We ran r²SCAN on CdZn4Se4S (Imm2) and found that its E_f is -0.85 eV per atom.
When Zr4AsTe5 (C2/m) is calculated with r2SCAN+rVV10, the E_f is -1.11 eV per atom.
We ran r2SCAN+U on Y5Mo2O12 (C2) and found that its E_f is -3.35 eV per atom.
We ran r²SCAN on InGeTe (R-3m) and found that its E_f is -0.28 eV per atom.